Calculated properties

The (101) surface of CuO (P42/mmc) (12.6 Å film) was studied in GGA-PBEsol, where its D(E) averaged from about 0.2 eV below to about 0.2 eV above EF equals 0.590 states/eV per atom.
The (010) surface of Ti3NbCN3 (Cm) (6.0 Å film) was studied in GGA-PBEsol, where its D(E) averaged from about 0.2 eV below to about 0.2 eV above EF equals 0.444 states/eV per atom.
Within GGA-PBEsol, a (100)-oriented surface of RhNiAs (P4/nmm, No. 129) (3.6 Å film) is found to have a D(E) averaged from about 0.2 eV below to about 0.2 eV above EF of 0.808 states/eV per atom.
Within revPBE, Ta2BP (R-3m, No. 166) is found to have a D(E) averaged from about 0.2 eV below to about 0.2 eV above EF of 0.371 states/eV per atom and an avg. Fermi velocity vF of 4.549 10⁵ m/s.